First-principles data

Formula & Case & Functional & Remark & Result \\
\hline
a-SiO$_{2}$ (4.1 OH/nm²) & MoOF4 adsorbed on a full inhibitor layer of acetic acid (bound by AcOH + OH* → C2H3O2* + H2O; 3.4 per nm²), cell footprint 1.45 nm², gas pressure set to 10 Pa & transition-state theory on ωB97M-V//r2SCAN+rVV10 & not checked against measurements; one patch of a glass that a learned potential made; the slab has a lower form; with estimated vibrations & log10 of the equilibrium fractional coverage by the intact molecule, ignoring reactions (400 °C) -5.6 \\
a-Si$_{3}$N$_{4}$ with 4.3 NH$_{2}$/nm² and 4.3 NH/nm² & MoCl5 adsorbed on a full inhibitor layer of 1,2,4-triazole (bound by triazole + NH2* → C2H2N3* + NH3; 3.4 per nm²), less one molecule per cell,, cell footprint 1.16 nm², gas pressure set to 10 Pa & transition-state theory on optB88-vdW//r2SCAN+rVV10 & not checked against measurements; one patch of a glass that a learned potential made; the slab has a lower form; with estimated vibrations & log10 of the equilibrium fractional coverage by the intact molecule, ignoring reactions (400 °C) -1.8 \\
bare Ru(0001) & bis(cyclopentadienyl)dimethylhafnium adsorbed, 1.01 nm² cell, gas at 10 Pa & transition-state theory on optB88-vdW//r2SCAN+rVV10 & not checked against measurements & log10 of the equilibrium fractional coverage by the intact molecule, ignoring reactions (250 °C) -0.1 \\
clean (110) surface of tungsten & tetrakis(dimethylamido)hafnium adsorbed on a full inhibitor layer of bis(dimethylamino)dimethylsilane (bound by SiMe2(NMe2)2 → SiC4H12N* + C2H6N*; 1.3 per nm²), less one molecule per cell,, cell footprint 1.48 nm², gas pressure set to 10 Pa & transition-state theory on rev-vdW-DF2//r2SCAN+rVV10 & not checked against measurements; with estimated vibrations & log10 of the equilibrium fractional coverage by the intact molecule, ignoring reactions (250 °C) -0.3 \\
O-covered TiN(111) (1 ML O in the sites the next N layer would occupy), 1/3 of the O carrying H & MoOF4 adsorbed, cell footprint 0.93 nm², gas pressure set to 10 Pa & transition-state theory on r2SCAN+rVV10 & not checked against measurements; crowded by its periodic images; the adsorbed molecule is an ion & log10 of the equilibrium fractional coverage by the intact molecule, ignoring reactions (250 °C) 0.0 \\
a-HfO$_{2}$ (6.7 OH/nm²) & methoxo(methyl)bis(methylcyclopentadienyl)hafnium adsorbed on a full inhibitor layer of acetic acid (bound by AcOH + OH* → C2H3O2* + H2O; 6.7 per nm²), less one molecule per cell,, cell footprint 1.19 nm², gas pressure set to 10 Pa & transition-state theory on rev-vdW-DF2//r2SCAN+rVV10 & not checked against measurements; one patch of a glass that a learned potential made; with estimated vibrations & log10 of the equilibrium fractional coverage by the intact molecule, ignoring reactions (250 °C) -9.1 \\
clean (110) surface of molybdenum & tetrakis(dimethylamido)hafnium adsorbed on a full inhibitor layer of acetic acid (bound by AcOH → C2H3O* + O* + ½ H2; 3.9 per nm²), less one molecule per cell,, cell footprint 1.54 nm², gas pressure set to 10 Pa & transition-state theory on optB88-vdW//r2SCAN+rVV10 & not checked against measurements; with estimated vibrations & log10 of the equilibrium fractional coverage by the intact molecule, ignoring reactions (250 °C) -2.0 \\
a-Al$_{2}$O$_{3}$ (7.2 OH/nm²) & MoCl5 adsorbed on a full inhibitor layer of butyltrihydroxysilane (bound by Si(nBu)(OH)3 + OH* → SiC4H11O3* + H2O; 3.6 per nm²), less one molecule per cell,, cell footprint 1.11 nm², gas pressure set to 10 Pa & transition-state theory on optB88-vdW//r2SCAN+rVV10 & not checked against measurements; one patch of a glass that a learned potential made; the reference layer relaxed to a lower form; the slab has a lower form; with estimated vibrations & log10 of the equilibrium fractional coverage by the intact molecule, ignoring reactions (400 °C) -2.4 \\